Task: estimate the PBE+U+D4 result for monoclinic Rb2AuCuO2 (C2/m) (remark: doubtful).
Answer: mean electron effective mass 1.02 m_e

Q: What does GLLB-SC give for Si clathrate VIII (at a pressure of 0.5 GPa)?
A: The mean electron effective mass is 0.52 m_e.
As measured, Si (phase not stated) at ambient pressure has an electron mass of 0.19 m_e (light electrons (smaller of two masses)).

Q: What does WC give for delafossite CuScO2 (R-3m)?
A: The mean electron effective mass is 0.66 m_e.

Task: estimate the DFT (PBEsol) result for rhombohedral Ga5AlN6 (R3).
Answer: mean electron effective mass 0.20 m_e

Task: estimate the DFT (LDA) result for alpha-BeI2 (Ibam).
Answer: mean electron effective mass 0.42 m_e

Q: What does DFT (r2SCAN) give for TiWO5 (Pmc21) (remark: doubtful)?
A: The mean electron effective mass is 1.51 m_e.

Q: What does DFT (r2SCAN) give for orthorhombic Cu2AlGaO4 (Imm2)?
A: The mean electron effective mass is 0.57 m_e.

Task: estimate the DFT (r2SCAN) result for rhombohedral Zn2InAl3O8 (R-3m).
Answer: mean electron effective mass 0.33 m_e

Task: estimate the r2SCAN+rVV10 result for monoclinic LiMgBO3 (C2/c).
Answer: mean electron effective mass 0.53 m_e

Task: estimate the PBE+D3(BJ) result for Al5PAs2Sb2 (Cm).
Answer: mean electron effective mass 0.36 m_e

Task: estimate the SCAN result for rhombohedral InGa2AlO6 (R3) (uniaxially strained by +1% along [1-100]).
Answer: mean electron effective mass 0.26 m_e

Q: What does PBE+D3(BJ) give for trigonal AlSbO4 (P3221)?
A: The mean electron effective mass is 0.67 m_e.

Q: What does LAK give for orthorhombic Sn2SiGeO8 (Pmmm)?
A: The mean electron effective mass is 0.27 m_e.

Q: What does DFT (r2SCAN) give for Cd5HgS5Se (P3m1) (at 0.5 GPa)?
A: The mean electron effective mass is 0.12 m_e.

Task: estimate the DFT (PBE) result for tetragonal Al4As3PO16 (I-4).
Answer: mean electron effective mass 0.66 m_e

Task: estimate the rVV10 result for rhombohedral GeZrN2 (R-3m) (remark: doubtful: the gap is so narrow that the bands may be inverted).
Answer: mean electron effective mass 0.70 m_e

Q: What does rev-vdW-DF2 give for orthorhombic HfGeTi2O8 (Pmm2)?
A: The mean electron effective mass is 0.54 m_e.

Task: estimate the LAK result for orthorhombic InAlO3 (Imma).
Answer: mean electron effective mass 0.32 m_e

Task: estimate the DFT (PBE) result for Pb3MgNb2O9 (P-3m1).
Answer: mean electron effective mass 0.32 m_e

Task: estimate the GLLB-SC result for monoclinic ordered PbS0.5Te0.5 (Pm).
Answer: mean electron effective mass 0.83 m_e

Task: estimate the mBJ result for ZrO2 (P42/nmc) (-4.5% biaxial strain in the (100) plane).
Answer: mean electron effective mass 0.96 m_e

Task: estimate the DFT (PBEsol) result for tetragonal ordered Sc0.5In0.5N (P4/mmm).
Answer: mean electron effective mass 0.11 m_e

Q: What does DFT (PBEsol) give for tetragonal LaScNb2O8 (I-4) (uniaxially strained by -1.5% along [001]) (remark: doubtful)?
A: The mean electron effective mass is 6.14 m_e.

Q: What does DFT (r2SCAN) give for monoclinic ordered Sn0.5Si0.5O2 (P2)?
A: The mean electron effective mass is 0.49 m_e.